Calculated properties

Task: estimate the r2SCAN result for PdZnAs (F-43m).
Answer: formation energy -0.30 eV/atom

Measurements on BiCuTe2 (phase not stated) find a formation enthalpy of -61.3 kJ/mol (298 K, EMF).
Q: What does r2SCAN give for trigonal BiCuTe2 (P3m1)?
A: The formation energy is -0.16 eV/atom.

Q: What does r2SCAN give for monoclinic GeMnPa (C2/m)?
A: The mass per unit volume is 11.05 g cm⁻³, the ΔE vs. competing phases is 29 meV atom⁻¹, the cohesive energy is 4.87 eV/atom and the electronic DOS g(E_F) is 0.39 per eV per atom.

Task: estimate the r2SCAN, from the optical spectrum result for cubic perovskite NbO3Sr (Pm-3m).
Answer: intraband plasma frequency 4.81 eV

Task: estimate the r2SCAN result for cubic AsLi2Pd (F-43m).
Answer: electrical resistivity at 300 K 27.1 uOhm cm

Task: estimate the HSE06 result for BeB2Se4 (I-4).
Answer: calculated minimum direct band gap 2.82 eV

Task: estimate the r2SCAN result for a (11-20) slab of hexagonal K4ORb2 (P-6m2).
Answer: surface energy γ 0.08 J/m²

Task: estimate the r2SCAN+rVV10 result for rhombohedral PtTe4 (R-3m).
Answer: spectral bandwidth of optical hyperbolicity 0.00 eV, CIE 1976 a,b chroma 3, L* colour parameter 94, CIE a* 0.00, CIE b* 3 and lowest principal plasma energy 7.32 eV